compound	symmetry	experiment	theory	computed VBM–CBM gap [eV]
NbPt	Pm-3m	NbPt (phase not stated): band gap 0 eV (a metal, no gap)	DFT-PBEsol	0.00